First-principles data

We ran DFT (r2SCAN) on BaLa3Mg4 in Pmmm and found that its E$_{form}$ is -0.1 eV/atom.